DFT results

LDA run on In3GaBNP4 (Cm, No. 8) (remark: doubtful: it includes the strain energy of another functional's geometry) finished: excess enthalpy over a mechanical mixture of Cm Ga4BNP4 and Cm In4BNP4 = 6.879 meV/atom